r2SCAN meta-GGA run on LiMnH3 (Pmmn), (001) surface finished: surface formation energy = 0.56 J m-2
r²SCAN+rVV10 run on Al2S4V (P-3m1) finished: V/N = 19.9 A^3/atom
r2SCAN meta-GGA run on BaH4Pt (Immm) finished: V/N = 14.2 A^3/atom
r2SCAN meta-GGA run on PrMn2Si2 (I4/mmm), (103) surface finished: electron work function = 3.69 eV
r2SCAN meta-GGA run on Sc2SeS (R3m) finished: V/N = 19.0 A^3/atom
derived from the RPA on the spins' coupling (on r²SCAN+U's orbitals) run on Ba3Fe2O6 (I4/mmm) finished: ΔE_RPA = E(FM) − E(lowest antiparallel order) = 154 meV per magnetic atom
r2SCAN meta-GGA run on Co2Al (P-3m1) finished: E_f = -0.32 eV/atom
r²SCAN+DMFT at 600 K, paramagnetic run on Ge2MnSe4 (R-3m) finished: maximum DMFT instantaneous local moment √⟨m_z²⟩ = 4.07 Bohr magnetons, largest long-lived local moment along one axis in paramagnetic DMFT = 3.92 Bohr magnetons, E_g (DMFT, paramagnetic) = 0.0 eV
r²SCAN+U run on Fe7Li4O12 (P2_1) finished: V/N = 9.5 A^3/atom
r2SCAN meta-GGA run on CrNbSi (P-62m) finished: V/N = 14.7 A^3/atom
r²SCAN+rVV10 run on BeCsTe3Y (Cmcm) finished: mass per unit volume = 4.90 g cm⁻³, energy relative to competing phases = 24 meV atom⁻¹, cohesive energy E_c = 4.00 eV/atom
r2SCAN meta-GGA run on MnFe3Al4 (P4/mmm) finished: G-modulus = 72 GPa, Young's modulus = 182 GPa
derived from the RPA on the spins' coupling (on r²SCAN+U's orbitals) run on GeV3O9 (Cc) (remark: too small to rank the orders) finished: ΔE_RPA = E(FM) − E(lowest antiparallel order) = 0.2 meV per magnetic atom
r2SCAN meta-GGA run on (11-21) CaNaP surface (P-62m) (remark: may be polar) finished: surface formation energy = 0.73 J m-2
r2SCAN meta-GGA run on Ru4Si3Zn (P4/mmm) finished: magnetization M = 0.00 μB/atom
r2SCAN meta-GGA run on Fe13Ga3 (Amm2) finished: largest atomic magnetic moment = 2.79 Bohr magnetons, saturation magnetic polarisation J_s = 2.03 T, magnitude of the spin polarisation of the Fermi-level density of states = 43 %, lowest energy among non-FM spin configurations, referenced to FM = 108 meV per magnetic atom
r2SCAN meta-GGA run on monoclinic P2Zn finished: magnetization M = 0.00 μB/atom
r2SCAN meta-GGA run on Rh2O3(II)-type Al2O3 finished: magnetization M = 0.00 μB/atom
DFT (PBEsol) run on D03 Fe3Ga (Fm-3m) finished: G-modulus = 74 GPa, Young's modulus = 198 GPa
r2SCAN meta-GGA run on Co4FeMn3 (P4/mmm) finished: largest atomic magnetic moment = 3.13 Bohr magnetons, saturation magnetic polarisation J_s = 2.172 T, magnitude of the spin polarisation of the Fermi-level density of states = 79 %, lowest energy among non-FM spin configurations, referenced to FM = 86 meV per magnetic atom
r2SCAN meta-GGA run on MAX-phase AlNTi2 finished: E_f = -1.29 eV/atom
r2SCAN meta-GGA run on O7Sr3Zr2 (Ccce) finished: V/N = 14.8 A^3/atom
r2SCAN meta-GGA run on eta-Hf3N2 (R-3m), (01-15) surface finished: surface formation energy = 1.81 J m-2
HSE06 hybrid DFT run on AsCsO6Te (Imma) finished: theoretical E_g = 1.88 eV
r²SCAN+DMFT at 600 K with a fixed double counting, paramagnetic run on AlBCr (Cmcm) finished: DMFT gap in the paramagnetic phase = 0.0 eV, correlation-induced mass enhancement calculated with DMFT = 1.22
HSE06 hybrid DFT run on double perovskite La2NaO6Os finished: E (HSE06) = 143 GPa, G-modulus = 55 GPa, bulk modulus = 113.6 GPa, lowest shear modulus over all planes and directions = 37.9 GPa
r2SCAN meta-GGA run on spinel ZnFe2O4 (Fd-3m) finished: magnetization M = 0.00 μB/atom
r²SCAN+U run on karrooite (MgO5Ti2) finished: G-modulus = 80 GPa, Young's modulus = 208 GPa; vs measured: Young's modulus 250 GPa (298 K)
r²SCAN+rVV10 run on S8Sb4Si (F-43m) finished: G-modulus = 6 GPa, Young's modulus = 16 GPa
r²SCAN+DMFT at 600 K, paramagnetic run on KCrS2 (R-3m), double counting: following, kelvin: 600 finished: DMFT gap in the paramagnetic phase = 1.9 eV, largest long-lived local moment along one axis in paramagnetic DMFT = 3.10 Bohr magnetons, maximum DMFT instantaneous local moment √⟨m_z²⟩ = 3.29 Bohr magnetons
r2SCAN meta-GGA run on (110) ScTc2W surface (Fm-3m) finished: electron work function = 4.22 eV
the RPA on the volume (on r²SCAN's orbitals) run on Al2H4Mg2O9Si (P2_1) finished: RPA atomic volume = 9.54 A^3/atom